First-principles data

Crystal & Symmetry & Theory & Elastic tensor component C$_{11}$ [GPa] & Elastic tensor component C$_{12}$ [GPa] & Elastic tensor component C$_{13}$ [GPa] & Elastic tensor component C$_{22}$ [GPa] & Elastic tensor component C$_{23}$ [GPa] & Elastic tensor component C$_{33}$ [GPa] \\
\hline
Sr$_3$P$_3$N$_7$ & #13 & r²SCAN & 252 & 62.7 & 71.4 & 160 & 51.3 & 180 \\